Formula	Space group	System	observed	Theory	Remark	Result
AgCu<sub>3</sub>O<sub>2</sub>(0001)	R-3m	6.1 Å film	-	DFT (PBE)	-	average nearest-neighbour interatomic distance 1.924 Å; slab thickness between the outermost nuclei 5.078 Å; shortest nearest-neighbor distance 1.823 Å
Fe<sub>2</sub>PtPd(110)	Pmmm	8.7 Å film	-	DFT-LDA	doubtful: it includes the strain energy of another functional's geometry	specific surface energy 2.28 J/m²
Ta<sub>3</sub>Nb<sub>2</sub>C<sub>5</sub>	C2/m	W<sub>Ta</sub> (site 1 of 2), 16.7% W	-	DFT (PBEsol)	-	a 10.40 Å; lattice constant b 3.137 Å; unit-cell edge length c 7.681 Å; average distance from the impurity site to the 6 nearest atoms 2.202 Å; change in cell volume per atom -0.713 %
MgNi<sub>2</sub>AgGe<sub>2</sub>	Pmn2<sub>1</sub>	-	-	PET-OMat-S (machine-learned potential)	-	ΔH<sub>f</sub> -0.22 eV atom⁻¹
zinc-blende SiGe(110)	-	15.9 Å film, hydrogen-capped	-	DFT (r2SCAN)	-	distance between the slab's top and bottom atomic planes, not counting H 13.65 Å; shortest distance between non-H atoms 2.383 Å
Ga<sub>3</sub>As<sub>2</sub>Sb	Imm2	-	-	DFT (PBEsol)	-	volume per atom 24.8 Å^3/atom
WO<sub>3</sub>	Pm-3m	N<sub>O</sub>, 1 in 24	-	DFT (PBEsol)	-	a 3.815 Å; average distance from the impurity site to the 2 nearest atoms 1.920 Å; change in cell volume per atom 0.567 %
Al<sub>2</sub>GaB<sub>3</sub>N<sub>3</sub>P<sub>3</sub>	P31m	V<sub>P</sub><sup>0</sup>, 36-atom cell	-	MS2	-	net spin magnetization integrated over the cell 1 μB; highest spin magnetic moment among all atomic sites 0.102 μB
B<sub>2</sub>Te<sub>5</sub>(100)	I4/m	11.5 Å film	-	hybrid DFT (HSE06)	-	electron affinity (EA) 4.34 eV
In<sub>4</sub>AlP<sub>3</sub>Sb<sub>2</sub>	Cm	Sn<sub>Sb</sub> (next to 3 Al and 1 In), 1 in 6	-	DFT (r2SCAN)	-	computed energy gap between occupied and unoccupied states 0.000 eV
Cs<sub>2</sub>CaZnBr<sub>6</sub>(110)	Fm-3m	11.8 Å film	-	DFT (PBE)	-	VBM depth below vacuum 6.23 eV
Na2ThF6	P-62m	neutral O interstitial, 27-atom cell	-	DFT (r2SCAN)	-	maximum atomic displacement in the host lattice 0.939 Å
LiZn(110)	Pm-3m	6.4 Å film	-	DFT (PBEsol)	-	average nearest-neighbour interatomic distance 2.560 Å; slab thickness between the outermost nuclei 4.769 Å; shortest nearest-neighbor distance 2.462 Å
FePt<sub>2</sub>Hg	P4/mmm	-	-	DFT (PBE)	-	bulk modulus B 159 GPa
Co<sub>4</sub>Al<sub>3</sub>Ga	Im-3m	-	-	DFT (r2SCAN)	-	volume per atom 11.3 Å^3/atom
Al2PAs	R3m	-	-	DFT (PBEsol)	-	volume per atom 21.6 Å^3/atom
FeMoGe<sub>2</sub>(001)	P2<sub>1</sub>	9.8 Å film	-	DFT (PBE)	-	net magnetization 0.41 μB per atom
SrCu<sub>2</sub>Sb<sub>2</sub>	P4/nmm	Sr<sub>i</sub><sup>0</sup>, 30-atom cell	-	DFT (PBE)	-	density of states within about 0.4 eV of the Fermi energy 0.270 states/eV per atom
Al2SeS	Pmn21	(100) surface, 5.6 Å film	-	HSE06@PBE	-	computed minimum direct band gap 1.772 eV
CrSi2	I4/mmm	(110) surface, 13.1 Å film	CrSi2 (C40, P6222): work function = 3.9 eV	DFT (PBE)	doubtful	work function φ 4.21 eV
MgSnO<sub>2</sub>(010)	P2<sub>1</sub>/m	3.5 Å film	-	DFT (PBEsol)	-	average nearest-neighbour interatomic distance 2.003 Å; slab thickness between the outermost nuclei 1.825 Å; shortest nearest-neighbor distance 1.961 Å
LaNi<sub>2</sub>B<sub>2</sub>C(100)	I4/mmm	7.5 Å film	-	WC	-	work function φ 3.65 eV
Ta2O5	Cmmm	(010) surface, 6.5 Å film	Ta2O5 (phase not stated): electron affinity = 3.3 eV	DFT (PBEsol)	-	electron affinity (EA) 3.73 eV
monoclinic YNbO<sub>4</sub>	-	-	-	DFT (r2SCAN)	-	bulk modulus B 151 GPa